Calculated properties

Ba$_{2}$TaIrO$_{6}$ in P4/mmm, (001) biaxial strain, ε = +4.5%
functional: LDA
volume: 13.9 Å³ per atom